First-principles data

r2SCAN+rVV10 gives a CoSi2(110) [Fm-3m]/SrO(100) [Fm-3m] junction a shortest nearest-neighbour distance across the interface of 1.96 Å and an interfacial dipole of 2.61 eV.